Computed values

## the reaction CHNH* → HCN* + H* on Al-terminated θ-CuAl2(001)
harmonic transition-state theory on r²SCAN+rVV10//rev-vdW-DF2 results
remark: the same calculation in rev-vdW-DF2 missed its lab check on barriers
200 °C forward rate constant, log10(k/s⁻¹): -4.8
300 °C forward rate constant, log10(k/s⁻¹): -1.7
400 °C forward rate constant, log10(k/s⁻¹): 0.6

## amorphous Si3N4 film surface with NH2 and NH site densities of 4.3 and 4.3 nm⁻², respectively, tris(tert-butoxy)(hydroxy)silane adsorbed, surface cell area 1.16 nm², p = 10 Pa
transition-state theory on rev-vdW-DF2//r²SCAN+rVV10 results
remark: not checked against measurements; crowded by its periodic images; one patch of a glass that a learned potential made; the slab has a lower form
lg θ_eq for molecular adsorption at 250 °C, with no reactions considered: -3.7

## otherwise bare Si(001)-(2×1), reaction SiHCl2* → SiCl2* + H* (decomposition of an adsorbed fragment; the group's H moves to a surface Si atom that is three or more bonds from its site, and its Si atom bonds to a surface Si atom that is two bonds from its site) at the two atoms of one dimer (Si-SiHCl2 and Si-H), cell cross-section 2.36 nm² parallel to the surface
transition-state theory on rev-vdW-DF2//r²SCAN+rVV10 results
remark: r2SCAN+rVV10 missed its lab check on barriers; a lower path may exist
decadic logarithm of the kinetic constant in 1/s from the starting configuration of the reaction path at 400 °C: 1.6
decadic logarithm of the kinetic constant in 1/s from the starting configuration of the reaction path at 600 °C: 4.0
decadic logarithm of the kinetic constant in 1/s from the starting configuration of the reaction path at 800 °C: 5.6
decadic logarithm of the kinetic constant in 1/s from the starting configuration of the reaction path at 1000 °C: 6.6

## clean (0001) facet of Ru, reaction Ru(EtCp)2 → C14H17Ru* + H* (by C-H scission; Ru(EtCp)2 = bis(ethylcyclopentadienyl)ruthenium) at a full inhibitor layer of CF3COOH (bound by CF3COOH → C2O2F3* + ½ H2; 6.3 per nm²), surface cell area 1.57 nm², p = 10 Pa
transition-state theory on rev-vdW-DF2//r²SCAN+rVV10 results
remark: not checked against measurements; from a constrained structure, not a true saddle; the inhibitors move aside, over an unknown barrier; with estimated vibrations
Arrhenius E_a of the reaction from the adsorbed state at 250 °C: 4.48 eV
lg(k/s⁻¹) for the reaction starting from the adsorbed state, 250 °C: -30.3
log10 of the fraction of impinging molecules that react at 250 °C: -42.6

## hydroxylated m-HfO2(-111) slab with 2.3 singly coordinated and 2.3 bridge-bonded OH groups per nm² of surface, surface O atom (bonded to 3 Hf, and to Ru of the adsorbate; 1.4 Å below the adsorbate-free surface's top heavy atom; one of 2 alike) beside the adsorbed product of the step O-H* + RuCp2 → O-Ru(C5H5)* + CpH, adsorbed at a surface density of 0.76 × 10¹⁴ per cm²
r²SCAN on r²SCAN+rVV10 geometries results
remark: the product may have lower forms
net Bader charge of the oxygen atom in the ground state: -1.31 e
Q_Bader of O (final state, incl. core-hole charge): -0.82 e
initial-state O 1s CLS range over like atoms (max − min): 0.20 eV

## the gas-phase ligand exchange ZrCl4 + Zn(C2H5)2 → Zr(C2H5)Cl3 + Zn(C2H5)Cl
transition-state theory with Eckart tunneling on ωB97M-V//ωB97X-D3(BJ) results
remark: not checked against measurements; overstated, as the saddle lies below the reactants
base-10 logarithm of the limiting high-pressure rate constant k_∞ in cm³ molecule⁻¹ s⁻¹ at 100 °C: -13.2
base-10 logarithm of the limiting high-pressure rate constant k_∞ in cm³ molecule⁻¹ s⁻¹ at 200 °C: -13.7
base-10 logarithm of the limiting high-pressure rate constant k_∞ in cm³ molecule⁻¹ s⁻¹ at 300 °C: -13.9
base-10 logarithm of the limiting high-pressure rate constant k_∞ in cm³ molecule⁻¹ s⁻¹ at 400 °C: -14.1

## WC (space group P-6m2), randomly placed Cl atoms on C sites, 11.8 per 100 lattice sites, or 24% of the C sites
PBEsol results
typical nearest-neighbour Cl–Cl separation: 2.92 Å
typical separation of Cl from its nearest C neighbour: 2.92 Å
typical separation of Cl from its nearest W neighbour: 2.33 Å
typical nearest-neighbour C–C separation: 2.88 Å
typical separation of C from its nearest W neighbour: 2.16 Å
typical nearest-neighbour W–W separation: 2.77 Å

## reactant complex of the gas-phase reaction Hf(CH3)2Cp2 + Si(O)(OSiH3)2 → Hf(OSi(OSiH3)2(cyclo[CHCHCHCHCH]))(CH3)2Cp, singlet; second reactant: a molecular model of a silanone, which is an Si=O; surface modeled: silica
PBE0-D3(BJ)//ωB97X-D3(BJ) results
remark: not checked against measurements
ΔH(298 K) relative to separated reactants: -49.6 kJ mol⁻¹

## amorphous oxide of In and Zn in the atomic ratio 1:2, In atom (neighbours O at 2.08, 2.08, 2.09, 2.15 and 2.35 Å; nearest metal Zn at 3.10 Å; 4.42 Å from the defect) at an O vacancy (charge +1; the missing O was bonded to 4 In; nearest metals In at 1.9 Å, In at 2.1 Å, In at 2.5 Å, Zn at 2.9 Å and In at 2.9 Å)
HSE06 on r²SCAN geometries results
remark: not checked against measurements; a learned potential made the glass; it may ionize in a larger cell; this method's Ga and In couplings were 30 to 70% too small in two measured radicals; the isotropic part lacks core polarization; this form is never the stable one in HSE06
isotropic ¹¹⁵In HFCC: 45.6 MHz
A_min(¹¹⁵In) (hyperfine principal value of smallest magnitude): 44.9 MHz
A_mid(¹¹⁵In) (hyperfine principal value of intermediate magnitude): 45.1 MHz
¹¹⁵In HFCC (largest-magnitude principal component): 46.9 MHz

## (101)-oriented alpha-cristobalite SiO2 with 4.9 Q3 Si-OH surface sites per nm², gain peak (mostly the Si-H stretch of SiH3 bonded to O; the lower in wavenumber of 2 such) in the infrared difference spectrum (after less before, reacting groups only, field normal to the surface, 20 cm-1 line width) of the step O-H* + SiH3(NiPr2) → O-SiH3* + HNiPr2, cell covering 1.6 square nanometres
r²SCAN+rVV10 results
remark: such values missed their lab check in r2SCAN+rVV10; the product may have lower forms
band position (harmonic approximation): 2220 cm^-1

## zinc-blende gallium arsenide, As-on-Ga antisite defect (AsGa), total magnetic moment 0 μB for q = +2 and 1 μB for q = +1
DD-r²SCAN + one-dimensional multiphonon theory with HSE06 coupling results
remark: from an extrapolated curve; other routes probably dominate; such values missed their lab check badly, and real capture can be far faster
σ_n(T = 300 K) for direct multiphonon capture of an electron at a defect of charge +2: 2.1e-23 cm²

## Pd(acac)2 adsorbed on hydroxylated α-Al2O3(0001), with 15.3 bridging OH per nm², undissociated, 0.73 molecules/nm²
RPBE-D3//r²SCAN+rVV10 results
remark: not checked against measurements
adsorption energy, negative when adsorption is favourable: -1.68 eV

## complex of one oxygen vacancy and 2 hydrogen atoms near the a-Al2O3/a-InGaZnO4 interface, 2.4 Å deep in a-InGaZnO4, measured from interface 1
HISS results
remark: one site in one model; not checked against measurements
energy required to remove 2 H as free atoms, with E_F at the CBM of amorphous InGaZnO4: 5.61 eV

## neutral Na atom interacting with a neutral Ge atom in vacuum, most stable electronic state found
scalar-relativistic r²SCAN results
ε_HOMO(R = 0.15 Å): -3.88 eV
ε_HOMO(R = 0.2 Å): -3.76 eV
ε_HOMO(R = 0.25 Å): -2.70 eV
ε_HOMO(R = 0.3 Å): -2.89 eV
ε_HOMO(R = 0.35 Å): -3.44 eV
ε_HOMO(R = 0.4 Å): -4.49 eV

## bixbyite In2O3 (space group Ia-3), Li on In's site, on the In site with 6 O neighbours at a mean 2.19 Å, net spin 1 μB at charge +1 and 0 μB at charge 0
HSE06 + one-dimensional multiphonon theory results
remark: the same atoms are lower as another defect; the carrier changes its orbital on the way; the host also self-traps holes; from an extrapolated curve; near or past the s-wave limit, so it only shows fast capture; depends on where the coupling is taken; such values missed their lab check badly, and real capture can be far faster
direct multiphonon-emission cross section for valence-band hole capture at 300 K, q = 0: 3.4e-15 cm²
direct multiphonon-emission cross section for valence-band hole capture at 150 K, q = 0: 3.3e-15 cm²
direct multiphonon-emission cross section for valence-band hole capture at 450 K, q = 0: 3.4e-15 cm²
hole trapping coefficient at 300 K via direct multiphonon emission, trap charge state 0 prior to capture: 1.8e-08 cm³/s
thermal activation energy of σ_p near 300 K, hole capture by the defect in charge state 0: 0.00 eV

## amorphous-phase InGaZnO4, Zn atom (bonded to 3 O and 1 H; to 4 O without the defect; 1.99 Å from the defect) at an O vacancy holding one H (charge +1; as H on metal; the missing O was bonded to 1 In and 3 Zn; nearest metals Zn at 1.8 Å, Zn at 2.0 Å, In at 2.2 Å, Zn at 2.6 Å and Ga at 3.3 Å)
r²SCAN results
remark: such values missed their lab check; a learned potential made the glass
⁶⁷Zn quadrupole coupling constant (C_Q): 36.0 MHz
asymmetry parameter of the nuclear quadrupole interaction: 0.37